[RPBE] single silver adatom at an A-type step, with its square microfacet, on Rh(111) (remark: the same calculation in r2SCAN+rVV10 missed its lab check on barriers): terrace hopping barrier, upper terrace = 0.066 eV, hopping activation energy along the base of the step = 0.236 eV, step-descent barrier by hopping, from the upper step edge = 0.264 eV, Ehrlich–Schwoebel barrier for hopping (step-descent saddle energy minus terrace saddle energy) = 0.213 eV
[PBEsol] single iridium adatom at an A-type step, with its square microfacet, on Os(0001) (remark: the same calculation in r2SCAN+rVV10 missed its lab check on barriers): terrace hopping barrier, upper terrace = 0.798 eV, hopping activation energy along the base of the step = 1.506 eV, step-descent barrier by hopping, from the upper step edge = 0.768 eV, Ehrlich–Schwoebel barrier for hopping (step-descent saddle energy minus terrace saddle energy) = -0.325 eV, descent saddle-point energy for the exchange mechanism, relative to the upper-edge adsorption site = 1.056 eV, Ehrlich-Schwoebel (ES) barrier, exchange mechanism, as descent saddle minus terrace saddle = -0.038 eV
[r2SCAN+rVV10] a single Ta adatom at an A step (with a square microfacet) of Re(0001) (remark: this method missed its lab check on barriers): terrace hopping barrier, upper terrace = 0.339 eV, hopping activation energy along the base of the step = 0.587 eV, step-descent barrier by hopping, from the upper step edge = 1.108 eV, Ehrlich–Schwoebel barrier for hopping (step-descent saddle energy minus terrace saddle energy) = 1.024 eV, descent saddle-point energy for the exchange mechanism, relative to the upper-edge adsorption site = 0.586 eV, Ehrlich-Schwoebel (ES) barrier, exchange mechanism, as descent saddle minus terrace saddle = 0.502 eV
[RPBE] single tantalum adatom at an A-type step, with its square microfacet, on Cu(111) (remark: the same calculation in r2SCAN+rVV10 missed its lab check on barriers; the adatom is metastable, as it's lower once it enters or rearranges the surface; functionals disagree on its spin): terrace hopping barrier, upper terrace = 0.071 eV, hopping activation energy along the base of the step = 0.327 eV, step-descent barrier by hopping, from the upper step edge = 1.011 eV, Ehrlich–Schwoebel barrier for hopping (step-descent saddle energy minus terrace saddle energy) = 0.933 eV, descent saddle-point energy for the exchange mechanism, relative to the upper-edge adsorption site = 0.005 eV, Ehrlich-Schwoebel (ES) barrier, exchange mechanism, as descent saddle minus terrace saddle = -0.073 eV
[RPBE] single cobalt adatom at an A-type step, with its square microfacet, on Ir(111) (remark: the same calculation in r2SCAN+rVV10 missed its lab check on barriers): terrace hopping barrier, upper terrace = 0.207 eV, hopping activation energy along the base of the step = 0.837 eV, step-descent barrier by hopping, from the upper step edge = 0.312 eV, Ehrlich–Schwoebel barrier for hopping (step-descent saddle energy minus terrace saddle energy) = -0.015 eV, descent saddle-point energy for the exchange mechanism, relative to the upper-edge adsorption site = 0.834 eV, Ehrlich-Schwoebel (ES) barrier, exchange mechanism, as descent saddle minus terrace saddle = 0.507 eV
[PBEsol] a single Zr adatom at a close-packed step of Mo(110) (remark: the same calculation in r2SCAN+rVV10 missed its lab check on barriers): terrace hopping barrier, upper terrace = 0.293 eV, hopping activation energy along the base of the step = 0.471 eV, step-descent barrier by hopping, from the upper step edge = 1.411 eV, Ehrlich–Schwoebel barrier for hopping (step-descent saddle energy minus terrace saddle energy) = 1.472 eV, descent saddle-point energy for the exchange mechanism, relative to the upper-edge adsorption site = 0.881 eV, Ehrlich-Schwoebel (ES) barrier, exchange mechanism, as descent saddle minus terrace saddle = 0.942 eV
[RPBE] a single Fe adatom at an A step (with a square microfacet) of Pt(111) (remark: the same calculation in r2SCAN+rVV10 missed its lab check on barriers): terrace hopping barrier, upper terrace = 0.189 eV, hopping activation energy along the base of the step = 0.748 eV, step-descent barrier by hopping, from the upper step edge = 0.491 eV, Ehrlich–Schwoebel barrier for hopping (step-descent saddle energy minus terrace saddle energy) = 0.211 eV, descent saddle-point energy for the exchange mechanism, relative to the upper-edge adsorption site = 0.288 eV, Ehrlich-Schwoebel (ES) barrier, exchange mechanism, as descent saddle minus terrace saddle = 0.008 eV
[RPBE] a single Sb adatom at a B step (with a triangular microfacet) of Al(111) (remark: the same calculation in r2SCAN+rVV10 missed its lab check on barriers): terrace hopping barrier, upper terrace = 0.204 eV, hopping activation energy along the base of the step = 0.482 eV, step-descent barrier by hopping, from the upper step edge = 0.388 eV, Ehrlich–Schwoebel barrier for hopping (step-descent saddle energy minus terrace saddle energy) = -0.004 eV
[RPBE] isolated Mo adatom at the B-type step (triangular microfacet) on Ag(111) (remark: the same calculation in r2SCAN+rVV10 missed its lab check on barriers; the adatom is metastable, as it's lower once it enters or rearranges the surface): terrace hopping barrier, upper terrace = 0.017 eV, hopping activation energy along the base of the step = 0.249 eV, step-descent barrier by hopping, from the upper step edge = 0.378 eV, Ehrlich–Schwoebel barrier for hopping (step-descent saddle energy minus terrace saddle energy) = 0.344 eV, descent saddle-point energy for the exchange mechanism, relative to the upper-edge adsorption site = 0.068 eV, Ehrlich-Schwoebel (ES) barrier, exchange mechanism, as descent saddle minus terrace saddle = 0.034 eV
[r2SCAN+rVV10] a single Fe adatom at a close-packed step of V(110) (remark: this method missed its lab check on barriers; the adatom is metastable, as it's lower once it enters or rearranges the surface; functionals disagree on its spin): terrace hopping barrier, upper terrace = 0.126 eV, hopping activation energy along the base of the step = 0.300 eV, step-descent barrier by hopping, from the upper step edge = 1.287 eV, Ehrlich–Schwoebel barrier for hopping (step-descent saddle energy minus terrace saddle energy) = 1.366 eV, descent saddle-point energy for the exchange mechanism, relative to the upper-edge adsorption site = 0.327 eV, Ehrlich-Schwoebel (ES) barrier, exchange mechanism, as descent saddle minus terrace saddle = 0.406 eV